Simulation summary

## tetragonal ordered SrMg0.75Zn0.25 in P4/mmm, No. 123
r²SCAN results
formation energy: -0.07 eV/atom